Simulation summary

[r²SCAN+rVV10] orthorhombic Sr2SnS4 in Cmmm: elastic stiffness C44 = 18.8 GPa, elastic stiffness C55 = 35.8 GPa, elastic stiffness C66 = 21.2 GPa
[r2SCAN meta-GGA] cubic Y4CoAl in F-43m: Al quadrupolar coupling magnitude = 3.80 MHz, highest ν_NQR(Al) = 1.14 MHz
[r2SCAN meta-GGA] orthorhombic ScMoB3 in Cmcm: main component Vzz of the EFG tensor at Sc = 0.99 ×10²¹ V/m², asymmetry parameter of the electric field gradient at Sc = 0.31, Sc quadrupolar coupling magnitude = 5.25 MHz, highest ν_NQR(Sc) = 1.11 MHz, main component Vzz of the EFG tensor at Mo = 8.64 ×10²¹ V/m², asymmetry parameter of the electric field gradient at Mo = 0.72
[r2SCAN meta-GGA] rhombohedral Y3MgZn4 in R-3m: ωp = 3.53 eV, √⟨v_F²⟩ = 4.47 ×10⁵ m/s, ρ·λ = 18.6 ×10⁻¹⁶ Ω m², ħω_p,min = 3.17 eV, maximum plasma frequency = 4.17 eV, ρλ product along the best axis = 13.4 ×10⁻¹⁶ Ω m²
[r2SCAN meta-GGA] V5Ru6Ga in Cmmm: worst-axis ρ0λ = 17.7 ×10⁻¹⁶ Ω m², spin polarisation of the current = 29 %
[r2SCAN meta-GGA] orthorhombic LaPt2Al4 in Pnma: La-5d N(EF) per eV per La atom = 0.58, La-4f N(EF) per eV per La atom = 0.085, Pt-5d N(EF) per eV per Pt atom = 0.16, Al-3p N(EF) per eV per Al atom = 0.27
[r²SCAN+U shifted to the HSE06 gap] trigonal BaCaNiF6 in P-31c: refractive index in the long-wavelength limit = 1.46, ε_inf = 2.12, optical constant n at 589 nm = 1.47, static electronic birefringence = 0.006, birefringence value (Δn) at λ = 589 nm = 0.007, Abbe number (νd) = 83
[HSE06 hybrid DFT] NaBrO2 in P21/c: theoretical Eg^dir = 3.68 eV, theoretical band gap including spin-orbit coupling = 3.64 eV
[r2SCAN meta-GGA] tetragonal Sc2Cr2Ge2C in I4/mmm: mean Bader effective charge QB of Sc = 1.57 e, mean Bader effective charge QB of Cr = 0.90 e, mean Bader effective charge QB of Ge = -1.57 e, mean Bader effective charge QB of C = -1.78 e
[HSE06 hybrid DFT] tetragonal SrCaTi2N4 in P4mm: theoretical Eg^dir = 1.94 eV, theoretical band gap including spin-orbit coupling = 1.92 eV
[r2SCAN meta-GGA] HfZrTiPd4As4 in Pm: mean Bader effective charge QB of Hf = 1.73 e, mean Bader effective charge QB of Zr = 1.73 e, mean Bader effective charge QB of Ti = 1.46 e, mean Bader effective charge QB of Pd = -0.46 e, mean Bader effective charge QB of As = -0.77 e
[HSE06 hybrid DFT] monoclinic C7H3N4I in P2_1: theoretical Eg^dir = 3.60 eV, theoretical band gap including spin-orbit coupling = 3.43 eV, theoretical Eg^dir (with SOC) = 3.59 eV
[r2SCAN meta-GGA] orthorhombic NaRhGeO4 in Imma: electron effective mass along c = 0.67 m_e, electron effective mass along [100] = 0.97 m_e, electron effective mass me* along the b direction = 1.1 m_e
[r2SCAN meta-GGA] orthorhombic Sc6Si5 in Ibam: reflectance at a wavelength of 450 nm = 51 %, reflectance at a wavelength of 550 nm = 49 %, reflectance at a wavelength of 633 nm = 53 %, reflectance at a wavelength of 650 nm = 54 %
[r²SCAN+U shifted to the HSE06 gap] TlSrCrF6 in Imma: index of refraction for a-polarized light (589 nm) = 1.59, refractive index nb at 589 nm = 1.61, index of refraction for c-polarized light (589 nm) = 1.61
[r²SCAN+rVV10] C8H22N8NiO10 in P-1: net spin moment = 0.04 μB per atom
[r²SCAN+rVV10] tetragonal Li2TlAlSe4 in I-4: ΔEf = -0.98 eV per atom
[r2SCAN meta-GGA] LaRh2SnAs in P4/nmm: ωp = 3.45 eV, √⟨v_F²⟩ = 4.70 ×10⁵ m/s, ρ·λ = 20.7 ×10⁻¹⁶ Ω m², ħω_p,min = 2.91 eV, maximum plasma frequency = 3.69 eV, ρλ product along the best axis = 17.5 ×10⁻¹⁶ Ω m²
[r2SCAN meta-GGA] Fe4Co3 in I4/mmm: net spin moment = 2.44 μB per atom
[r²SCAN shifted to the HSE06 gap] monoclinic Li4RhNbO6 in C2: refractive index in the long-wavelength limit = 2.17, ε_inf = 4.71, optical constant n at 589 nm = 2.24, static electronic birefringence = 0.168, birefringence value (Δn) at λ = 589 nm = 0.199, Abbe number (νd) = 22
[r²SCAN+U] orthorhombic Sr3LaFe2O8 in Amm2: net spin moment = 0.00 μB per atom
[r2SCAN meta-GGA] tetragonal Heusler Rh2FeSb: Fermi-level density of states = 0.49 per eV per atom
[r2SCAN meta-GGA] tetragonal BaZn4Sn3 in P4/mmm: ωp = 4.06 eV, √⟨v_F²⟩ = 7.17 ×10⁵ m/s, ρ·λ = 22.7 ×10⁻¹⁶ Ω m², ħω_p,min = 3.25 eV, maximum plasma frequency = 4.41 eV, ρλ product along the best axis = 20.1 ×10⁻¹⁶ Ω m²
[r2SCAN meta-GGA] monoclinic Na3BiCd2O6 in C2/m: energy spacing of the two uppermost valence bands = 0.00 eV
[r²SCAN+U] monoclinic CaMn3V4O12 in C2/m (remark: metallic, and in good metals electrons carry most of the heat): Pugh ratio (K/G) = 2.06, longitudinal speed of sound = 8.41 km s⁻¹, speed of sound (transverse waves) = 4.57 km s⁻¹, mean sound velocity vm = 5.09 km s⁻¹, TD = 700 K, minimum lattice thermal conductivity = 2.1 W m⁻¹ K⁻¹
[r2SCAN meta-GGA] triclinic BaCu2P2S6 in P-1: elastic stiffness C24 = -3.9 GPa, elastic stiffness C25 = -4.4 GPa, elastic stiffness C26 = 4.5 GPa, elastic stiffness C34 = -6.9 GPa, elastic stiffness C35 = 1.5 GPa, elastic stiffness C36 = -5.3 GPa
[r²SCAN+U] rhombohedral TiSb3(PO4)6 in R3: distance to the convex hull = 20 meV/atom, mass density = 3.56 g cm⁻³, spin-orbit-corrected formation energy per atom = -2.266 eV per atom
[r2SCAN meta-GGA] orthorhombic Mg3Pd4In4 in Immm: absorptive part of the interband relative permittivity at 3 eV = 7.6, absorptive part of the interband relative permittivity at 5 eV = 4.6
[r²SCAN+rVV10] cubic Ba2ScHfS6 in Fm-3m: D(EF) with spin-orbit interaction = 0.40 per eV per atom
[r2SCAN meta-GGA] orthorhombic Cs2SbF5 in Cmcm: electron band mass = 1.40 m_e
[r2SCAN meta-GGA] cubic Mo6Ni6C in Fd-3m: Mo–C nearest-neighbor distance = 2.16 Å, Ni–Ni nearest-neighbor distance = 2.34 Å
[r²SCAN+U] tetragonal CrNbO4 in I4_1md: ΔEf = -2.75 eV per atom